Calculated properties

[PBEsol] Tb2Os2Ge2B (space group C2/m): formation energy from the elements = -0.64 eV/atom
[PBEsol] magnesium hafnium nitride MgHf4N5 (space group I4/m): shear modulus μ = 182 GPa, elastic modulus (E) = 441 GPa